Computed values

Calculations on In7PSb6 (#119) with HSE (remark: doubtful: the gap is so narrow that the bands may be inverted) yield a hole eff. mass (directional harmonic avg.) of 0.049 mₑ.
Calculations on BaMgH2O2At2 (#8) with r²SCAN yield a hole eff. mass (directional harmonic avg.) of 0.932 mₑ.
Calculations on cesium gold chloride (Cs2AuCl) (#225) with r²SCAN yield a hole eff. mass (directional harmonic avg.) of 2.034 mₑ.
Calculations on SrSn2Te3 (P-3m1) with BLYP yield a hole eff. mass (directional harmonic avg.) of 0.202 mₑ.
With r2SCAN+rVV10, we obtain for SnGe3Se2Te2 (R3m) a hole eff. mass (directional harmonic avg.) of 0.179 mₑ.
With GGA-PBEsol, we obtain for Mg2Zn2SeTe3 (#115) a hole eff. mass (directional harmonic avg.) of 0.313 mₑ, a G_Hill of 16.02 GPa, a polycrystalline Young's modulus (Hill) of 42.98 GPa, an elastic constant C11 of 72.97 GPa and an elastic constant C12 of 23.00 GPa.
With AK13, we obtain for Sr2As2O2TeSe2 (C2/m) a hole eff. mass (directional harmonic avg.) of 0.316 mₑ.
Calculations on vanadium tin iodide (VSn2I6) (#12) with r2SCAN+rVV10 yield a hole eff. mass (directional harmonic avg.) of 0.868 mₑ and a maximum spin magnetic moment on a single atom of 2.798 μB.
With mBEEF, we obtain for K2Li2SeTe (#99) (remark: doubtful) a hole eff. mass (directional harmonic avg.) of 0.872 mₑ.
With r2SCAN+rVV10, we obtain for PbAl2ZrO6 (P-3m1) a hole eff. mass (directional harmonic avg.) of 1.491 mₑ.
With WC, we obtain for HgZn2SeTe2 (Imm2) (remark: doubtful: the gap is so narrow that the bands may be inverted) a hole eff. mass (directional harmonic avg.) of 0.076 mₑ.
Calculations on strontium titanium bromide (SrTiBr6) (#166) with GGA-PBEsol (remark: doubtful) yield a hole eff. mass (directional harmonic avg.) of 3.290 mₑ.